Simulation summary

PBEsol ΔSCF on r²SCAN+rVV10 geometries run on bare Cu(100) surface, I atom (bonded to 4 Cu of the surface; one of 2 alike) of reacted SiH2I2 (split into SiH2 (on Cu) and 2 × I (on Cu)), 0.99 nm⁻² coverage (remark: its lab check passed, but had no case like this; other products may be lower) finished: EB(I 3d5/2) (EF = 0, calibrated to one experimental line) = 619.65 eV
RPBE ΔSCF on r²SCAN+rVV10 geometries run on bare Al(111) surface, I atom (bonded to Si, and to Al of the surface; one of 2 alike) of intact adsorbed SiH2I2, 0.91 nm⁻² coverage (remark: its lab check passed, but had no case like this) finished: EB(I 3d5/2) (EF = 0, calibrated to one experimental line) = 619.48 eV
r²SCAN ΔSCF on r²SCAN+rVV10 geometries run on pristine anatase TiO2(101), I atom (in H2ISi; bonded to Si, and to Ti of the surface) of reacted SiH2I2 (split into H2ISi (on O and Ti) and I (on Ti)), 0.86 nm⁻² coverage (remark: its lab check passed, but had no case like this; other products may be lower) finished: BE(I 3d5/2) relative to E_vac of the surface prior to adsorption (single-line experimental calibration) = 625.63 eV
r²SCAN ΔSCF on r²SCAN+rVV10 geometries run on bare CoSi2(111), ending in a Si-Co-Si trilayer, I atom (bonded to Ti) of intact adsorbed TiI4, coverage 0.91 per nm² (remark: its lab check passed, but had no case like this; partly dissociated, with a bond stretched by over 18%; at best metastable, as a reacted form is lower) finished: EB(I 3d5/2) (EF = 0, calibrated to one experimental line) = 619.04 eV
PBEsol ΔSCF on r²SCAN+rVV10 geometries run on bare TiN(100), I atom (bonded to Ti of the surface) of reacted HI (split into I (on Ti) and H (on Ti)), coverage 0.86 per nm² (remark: its lab check passed, but had no case like this; other products may be lower) finished: EB(I 3d5/2) (EF = 0, calibrated to one experimental line) = 618.98 eV
r²SCAN ΔSCF on r²SCAN+rVV10 geometries run on (101) face of alpha-cristobalite SiO2 carrying 4.9 hydroxyls per square nanometre as single silanols, I atom (bonded to Ga; accepting an H bond from O; one of 3 alike) of intact adsorbed GaI3, 0.61 nm⁻² coverage (remark: its lab check passed, but had no case like this) finished: BE(I 3d5/2) relative to E_vac of the surface prior to adsorption (single-line experimental calibration) = 625.59 eV
r²SCAN ΔSCF on r²SCAN+rVV10 geometries run on bare W(110) surface, I atom (bonded to C, and to 2 W of the surface) of intact adsorbed EtI, 0.88 nm⁻² coverage (remark: its lab check passed, but had no case like this; at best metastable, as a reacted form is lower) finished: EB(I 3d5/2) (EF = 0, calibrated to one experimental line) = 620.80 eV
HSE06 ΔSCF on r²SCAN+rVV10 geometries run on Ge(100)-(2×1):H,OH with one of each on every dimer and all OH along the same edge of the row, I atom (in HISi; bonded to Si) of reacted SiH2I2 (split into H3IO2Si (with H2O2 from the slab, with no bond to the surface), H (on Ge) and I (on Ge)), 0.78 nm⁻² coverage (remark: its lab check passed, but had no case like this; other products may be lower) finished: BE(I 3d5/2) relative to E_vac of the surface prior to adsorption (single-line experimental calibration) = 624.91 eV
r²SCAN ΔSCF on r²SCAN+rVV10 geometries run on bare (010) surface of NiSi (space group Pnma, b < a and b < c), I atom (bonded to Hf, and to Si of the surface) of intact adsorbed HfI4, 0.89 nm⁻² coverage (remark: its lab check passed, but had no case like this; the thin slab distorts; the surface is metastable, as it has a lower form; partly dissociated, with a bond stretched by over 18%; at best metastable, as a reacted form is lower) finished: EB(I 3d5/2) (EF = 0, calibrated to one experimental line) = 619.46 eV